{"formula": "amorphous In-Ga oxide (In:Ga = 1:2)", "case": "O atom (neighbours Ga at 1.85 Å (which has 5 O), Ga at 1.91 Å (6 O), In at 2.07 Å (6 O)), defect-free, quenched sample 1, 1 eV broadening, energy scale calibrated to ZnO's measured peak", "xc": "LAK with a full core hole on r²SCAN geometries", "remark": "such values missed their lab check; a learned potential made the glass", "oxygen K-edge absorption peak energy (5th of 5 peaks) [eV]": 544.9}